First-principles data

HSE12s gives orthorhombic CrMn₂AlB₄ [Pmmm] a min. optical phonon freq. at Γ (imag. as negative) of 160.9 cm⁻¹.
HSE predicts that TaPtGe [P21/m] has a min. optical phonon freq. at Γ (imag. as negative) of 68.05 cm⁻¹.